Within r²SCAN+D3(BJ)-ATM, Ba₃SSe₃Sr (space group Pmmm) is found to have an average volume per atom of 33.9 A^3/atom.
Within DFT-PBEsol, RbScTe₂ (space group R3̄m) is found to have a minimum optical phonon frequency ω_min at the Γ point (imaginary modes negative) of 67.70 cm^-1.
Within PET-OMat-S (machine-learned potential), AlCo₃Hf₂ (space group Cmmm) is found to have an incompressibility of 151 GPa.
Ba₂CdO₆Te (space group R3̄) was studied in DFT-r2SCAN, where its formation enthalpy equals -2.17 eV per atom.
LiPSr (space group P6̄m2) (-1.2% biaxial strain in the (11-20) plane) was studied in CHGNet 0.3.0 (machine-learned potential), where its average volume per atom equals 22.6 A^3/atom.
Within r²SCAN+D3(BJ), Li5Cu3 (space group P4/mmm) (on the lattice of Au5Cu3) is found to have an electronic density of states near the Fermi level (within about 0.2 eV) of 0.317 states/eV per atom.
wurtzite BP (space group P6₃mc) (-1% biaxial strain in the (0001) plane) was studied in DFT-r2SCAN, where its lattice parameter along the a axis equals 3.156 Å, its c-axis length equals 5.295 Å, its ρ_calc equals 3.039 g/cm³, its average nearest-neighbor distance equals 1.942 Å, its minimum distance from B to its nearest neighbors equals 1.942 Å and its longest B bond length in the first coordination shell equals 1.976 Å. When unstrained BP (sphalerite, F-43m) is measured, the density is 2.9 g/cm³ (low-temperature form).
AsIn₃NP (space group Imm2) was studied in PET-OMAD-S (machine-learned potential), where its Debye temperature from elastic constants equals 272.5 K.
LaMgNi₂P₂ (space group P3̄m1) was studied in DFT-PBEsol, where its lattice parameter along the a axis equals 3.961 Å, its c-axis length equals 6.879 Å, its ρ_calc equals 6.085 g/cm³ and its average nearest-neighbor distance equals 2.469 Å.
Within DFT-r2SCAN, CdHg2S2Se (space group Cmc21) (remark: without LO-TO splitting) is found to have a top zone-centre optical mode of 278 cm^-1.
Li3PSe4 (space group Pmn21) was studied in DFT-PBEsol, where its v_t (polycrystal) equals 1.639 km/s and its Debye temperature from elastic constants equals 194.0 K.
MoO₂ (space group P4₂/mnm) (on the lattice of VO2) was studied in PBEsol+SOC, where its electronic density of states near the Fermi level (within about 0.2 eV) equals 0.541 states/eV per atom.
Within LAK, Al₃As₂Bi₂Ga (space group Cm) (remark: doubtful: it includes the strain energy of another functional's geometry) is found to have a formation enthalpy of -0.16 eV per atom.
S₇SeTi₃Zr (space group P3m1) (on the lattice of ZrSn3S7Se) was studied in DFT-HSE06, where its calculated direct gap E_g,dir equals 0.860 eV.
Ga₂PdY₃ (space group P4/mmm) was studied in PET-OMat-S (machine-learned potential), where its minimum optical phonon frequency ω_min at the Γ point (imaginary modes negative) equals 69.84 cm^-1.
Within PET-OMat-S+D3(BJ) (machine-learned potential), AsMg₄N₆P (space group Cm) is found to have a Debye temperature from elastic constants of 689.0 K.
La2ScSnN (space group P4/mmm) was studied in DFT-r2SCAN, where its free-carrier plasma energy averaged over all directions equals 3.211 eV, its ab-plane unscreened plasma frequency equals 2.977 eV, its unscreened plasma frequency along c equals 3.635 eV, its ⟨ρλ⟩ (orientational average) equals 15.72 10⁻¹⁶ Ω m², its in-plane ρ_0 × λ (⊥ c) equals 16.54 10⁻¹⁶ Ω m² and its ρλ along the c-axis equals 14.29 10⁻¹⁶ Ω m².
Within WC, GePt₂ (space group P6₃/mmc) is found to have an average volume per atom of 15.4 A^3/atom.
N₂NaP (space group Fd3̄m) was studied in MN12-SX, where its calculated bandgap equals 1.25 eV.
Au₂CuInPd (space group P3m1) was studied in SevenNet-0 (machine-learned potential), where its stiffness matrix element C44 equals 8.51 GPa, its Hill-averaged Poisson ratio equals 0.442, its longitudinal acoustic velocity (polycrystalline average) equals 3.175 km/s, its v_t (polycrystal) equals 1.022 km/s and its Debye temperature from elastic constants equals 130.6 K.
Within MACE-MPA-0 (machine-learned potential), β-W-type InNb₃ (at 6 GPa) (remark: without LO-TO splitting) is found to have a top zone-centre optical mode of 144 cm^-1.
Within r²SCAN+rVV10, C₄SiTi₂V (space group P3m1) is found to have an average volume per atom of 11.9 A^3/atom.
SrRh2As2 (space group P3221) was studied in PET-MAD-S 1.6 (machine-learned potential) (remark: without LO-TO splitting), where its top zone-centre optical mode equals 315 cm^-1.
GaIn₂Si₃Sr₆ (space group C2) was studied in r²SCAN+SOC, where its electronic density of states near the Fermi level (within about 0.4 eV) equals 0.387 states/eV per atom.